Calculated properties

HISS gives SnAgBaNaTe2S2 (space group C2, no. 5) (remark: doubtful: it includes the strain energy of another functional's geometry) a ΔE_mix vs. I-4 NaBaAgSnS4 and I-4 NaBaAgSnTe4 of 20.43 meV/atom.